{"formula": "ordered Cd0.5Zn0.5S", "sg": "P3m1, No. 156", "case": "V_Zn^{×} (site 2 of 2), 32-atom cell", "xc": "PBEsol", "remark": "doubtful: the moment doesn't fit the electron count, so bands are partly filled on this k-mesh", "net spin magnetization integrated over the cell [μ_B]": 1.377, "highest spin moment of any atom [μ_B]": 0.149}